Calculated properties

DD-PBE0 on HSE06 geometries gives a vacancy of Al in theta-Al2O3 (C2/m) (charge 0, spin 3/2, on the Al site with 4 O at a mean 1.77 Å, about C2 symmetry, nucleus: Al with 6 O at 1.82 to 1.95 Å, part of the defect, 3.58 Å from the atom with the most spin) (remark: the ground state is unsure) a ²⁷Al C_Q of 6.24 MHz and a N↑ − N↓ in the atom's Voronoi cell of -0.011 electrons.